* Si adatom overlayer on Ni(111), lateral cell area: 0.85 nm²: rev-vdW-DF2 (remark: not checked against measurements; lies above a mixture of thinner and denser layers in rev-vdW-DF2) mean formation energy per adsorbate (4.7 per nm², against SiH4(g) and H2(g)) -0.93 eV, mean formation energy per adsorbate (7.1 per nm², against SiH4(g) and H2(g)) -0.94 eV, mean formation energy per adsorbate (9.4 per nm², against SiH4(g) and H2(g)) -0.96 eV
* orthorhombic nickel monosilicide(111) slab in Pnma, outer planes as cut: Si/Ni/Si2/Ni at depths of 0.0/0.2/0.4/0.6 Å, axes: 5.2 × 3.4 × 5.6 Å: optB88-vdW//rev-vdW-DF2 (remark: not checked against measurements) surface energy (at mid-range chemical potentials) 1.66 J/m2
* otherwise clean Si(001)-2×1, with its top layer of Ge, reaction CH(CH3)2* → H* + C3H6(g) (β-hydride elimination; the group's β H atom goes to a surface Ge atom that is two bonds from its site) at the two atoms of one dimer (Ge-CH(CH3)2 and Ge-H), lateral cell size 2.36 nm²: rev-vdW-DF2//r2SCAN+rVV10 (remark: not checked against measurements; a spin crossing wasn't calculated; a state with two lone dangling bonds may have a lower, spin-polarized form) activation barrier 1.64 eV, reverse barrier (from the adsorbed products) 0.61 eV, overall barrier (largest rise from any state to a later one, desorption included) 1.97 eV
* unsupported 10-cation-layer (111) slab cleaved from ferroelectric o-ZrO2 (Pca21), 4 adsorbed H2O per face in a 46 Å² cell, negative face given 1 H⁺ taken from the positive face, polar direction c: r2SCAN+rVV10 (remark: not checked against measurements) spacing between cation layers 1 and 2 (counted from the polarization's positive face) 2.948 Å, spacing between cation layers 2 and 3 (counted from the polarization's positive face) 2.958 Å, spacing between cation layers 3 and 4 (counted from the polarization's positive face) 2.963 Å, spacing between cation layers 4 and 5 (counted from the polarization's positive face) 2.966 Å, spacing between cation layers 5 and 6 (counted from the polarization's positive face) 2.965 Å, spacing between cation layers 6 and 7 (counted from the polarization's positive face) 2.965 Å
* gas-phase dissociative ionization e⁻ + NiCl2(py) → NiCl(py)⁺ + Cl + 2 e⁻, py: pyridine: B2GP-PLYP-D3(BJ)//ωB97X-D3(BJ) (remark: not checked against measurements) thermochemical threshold energy at 0 K 10.64 eV
* CsCl-type IrAl(110) / C11b WSi2(110) junction, stacking from bottom to top, 11:8 coincidence cell, strain ≤ 1.9%, close-packed rows rotated by 13° from one crystal to the next: PBEsol + Landauer transport (remark: the same calculation in r2SCAN missed its lab check on sharp joins of pure metals; an idealized interface; sensitive to the cell, as the crystal has few channels) specific resistance 20.1 fΩ m², mean electron reflection probability (incident from the lower IrAl) 88.2 %, mean electron reflection probability (incident from the upper WSi2) 70.6 %, Landauer conductance per area 0.03952 ×10¹⁵ S/m²
* HfCl4 on fluorinated rutile SnO2(110) (4.7 terminal F and 4.7 bridging F per nm²), non-dissociative adsorption, θ = 0.78 nm⁻²: r2SCAN+rVV10 (remark: partly dissociated, with a bond stretched by over 18%; a bond of the surface opens) net Bader charge on the adsorbate 0.21 e, vacuum level shift on adsorption 0.20 eV
* gaseous BeBr, name: beryllium monobromide: ωB97X-D3(BJ) Be-Br distance 1.973 Å
* clean strained Si(001)-(2×1), ε∥ = +3.0%, reaction SiHCl3(g) → SiHCl2* + Cl* (dissociative adsorption; the two halves go to the two atoms of one dimer) at whichever two nearby dimer atoms give the lowest path (bare Si and bare Si), lateral cell area of 2.51 nm²: transition-state theory on RPBE//r2SCAN+rVV10 (remark: r2SCAN+rVV10 missed its lab check on barriers; a barrierless path may exist) log10 of the rate of crossing the barrier in s⁻¹ (from the gas at 1 Torr, per free site, 400 °C) -2.1, log10 of the rate of crossing the barrier in s⁻¹ (from the gas at 1 Torr, per free site, 600 °C) -1.3, log10 of the rate of crossing the barrier in s⁻¹ (from the gas at 1 Torr, per free site, 800 °C) -0.8, log10 of the rate of crossing the barrier in s⁻¹ (from the gas at 1 Torr, per free site, 1000 °C) -0.4
* amorphous SiO2 with 4.1 OH per nm², reaction O-H* + ZrCl4 → O-ZrCl3* + HCl at a full inhibitor layer of (dimethylamino)trimethylsilane (bound by SiMe3(NMe2) + H* → SiC3H9* + C2H7N; 2.8 per nm²), 1.45 nm² cell, gas at 10 Pa: transition-state theory on optB88-vdW//r2SCAN+rVV10 (remark: not checked against measurements; one patch of a glass that a learned potential made; the slab has a lower form; with estimated vibrations) log10 of the net rate per site in s⁻¹, ignoring competing reactions (150 °C) -7.7, log10 of the net rate per site in s⁻¹, ignoring competing reactions (250 °C) -6.5, log10 of the net rate per site in s⁻¹, ignoring competing reactions (350 °C) -5.6
* reaction Ru(hfac)2* + O* → Ru(hfac)* + CF3C(O)2CHC(CF3)O* on Ru(0001), hfac: hexafluoroacetylacetonate: rev-vdW-DF2 (remark: this method puts whole depositions too far uphill) reaction energy (each species adsorbed separately) 1.62 eV
* PtSi in Pnma, free-standing 0.62 nm diameter [001] nanowire, 12 atoms per repeat, as Pt6Si6: PBEsol on rescaled r2SCAN geometries (remark: partly reconstructed from the ideal cut) density of states at the Fermi level (broadened, with the Fermi level inside its gap) 0.220 states/(eV atom)
* am-InGaZnO4, O atom (bonded to 3 In and 1 Ga; 3.75 Å from the defect) at an O vacancy (charge +2; the missing O was bonded to 2 In, 1 Ga and 1 Zn; nearest metals Ga at 2.2 Å, Zn at 2.4 Å, In at 2.4 Å, In at 3.0 Å and Zn at 3.4 Å): r2SCAN (remark: not checked against measurements; a learned potential made the glass; without the cell's charged background, about 0.2 eV higher per unit of positive charge; with the core hole its sign may differ) initial-state O 1s binding-energy shift (relative to its element's mean in the defect-free film) -0.14 eV, initial-state O 1s binding-energy shift (relative to the same atom without the defect) 0.04 eV
* amorphous Al2O3 with 7.2 OH per nm², reaction OH* + OctSH → C8H17S* + H2O (OctSH = 1-octanethiol), 2.22 nm² cell: rev-vdW-DF2//r2SCAN+rVV10 (remark: not checked against measurements; one patch of a glass that a learned potential made; the slab has a lower form) reaction energy (from the separated reactants to the adsorbed products) -0.32 eV, reaction energy (from the separated reactants to the separated products) 0.03 eV, reaction energy (from the separated reactants to the separated products, with the surface annealed) -0.12 eV, desorption energy of the gaseous product 0.35 eV
* Pb2ZrTiO6 in R3m, interstitial Si, with the pure elements as reservoirs: r2SCAN with HSE06 band edges (remark: a lower state may be missing; not checked against measurements) formation energy with Fermi level in mid gap -1.52 eV, most stable charge with Fermi level in mid gap 4 e
* Al6Re in Cmcm: r2SCAN (remark: not checked against measurements) Schottky defect formation energy per formula unit (defects far apart) 8.64 eV, antisite pair formation energy (defects far apart) 3.19 eV, Al Frenkel pair formation energy (defects far apart) 2.53 eV, Re Frenkel pair formation energy (defects far apart) 3.96 eV